At the PBEsol level, antifluorite Rb2S (-3% equibiaxial strain in (001), other strain components zero) shows a wavenumber of the lowest-lying optical phonon at the Brillouin zone centre (negative if imaginary) of 95.59 cm^-1.

At the r2SCAN level, TiAl3 (No. 139) (keeping the VAl3 lattice) shows a wavenumber of the lowest-lying optical phonon at the Brillouin zone centre (negative if imaginary) of 235.9 cm^-1.

At the PET-MAD-S 1.6 (machine-learned potential) level, Li4Br3Cl (No. 221) shows a wavenumber of the lowest-lying optical phonon at the Brillouin zone centre (negative if imaginary) of -87.43 cm^-1.

At the PET-OMat-S+D3(BJ) (machine-learned potential) level, MgZnO2 (No. 123) (under biaxial strain of -3% in the (001) plane) shows a wavenumber of the lowest-lying optical phonon at the Brillouin zone centre (negative if imaginary) of 175.3 cm^-1.

At the PET-OMAD-S (machine-learned potential) level, TiSi5N8 (No. 216) shows a wavenumber of the lowest-lying optical phonon at the Brillouin zone centre (negative if imaginary) of 274.8 cm^-1.

At the SevenNet-0 (machine-learned potential) level, HfTa3O8 (No. 123) shows a wavenumber of the lowest-lying optical phonon at the Brillouin zone centre (negative if imaginary) of -138.0 cm^-1.

At the PBE+D3(BJ) level, LiAuTe (No. 70) shows a wavenumber of the lowest-lying optical phonon at the Brillouin zone centre (negative if imaginary) of -37.87 cm^-1.

According to PET-OMat-S (machine-learned potential), HfCrN2 (No. 156) has a wavenumber of the lowest-lying optical phonon at the Brillouin zone centre (negative if imaginary) of 121.5 cm^-1.

At the PET-MAD-S 1.6 (machine-learned potential) level, Na3AsS3 (No. 161) shows a wavenumber of the lowest-lying optical phonon at the Brillouin zone centre (negative if imaginary) of 73.64 cm^-1.

At the PBEsol level, MgW (No. 65) (under biaxial strain of -0.75% in the (001) plane) shows a wavenumber of the lowest-lying optical phonon at the Brillouin zone centre (negative if imaginary) of 111.1 cm^-1.

According to PBE, MnFe3 (No. 221) (under biaxial strain of +0.5% in the (001) plane) (remark: doubtful) has a wavenumber of the lowest-lying optical phonon at the Brillouin zone centre (negative if imaginary) of 147.3 cm^-1.

At the PET-OMat-S (machine-learned potential) level, ThFe2H2 (P6/mmm) shows a wavenumber of the lowest-lying optical phonon at the Brillouin zone centre (negative if imaginary) of 110.8 cm^-1.